SevenNet-0 (machine-learned potential) run on Ti₃VPd₈ (#12) finished: volume = 15 Å³/atom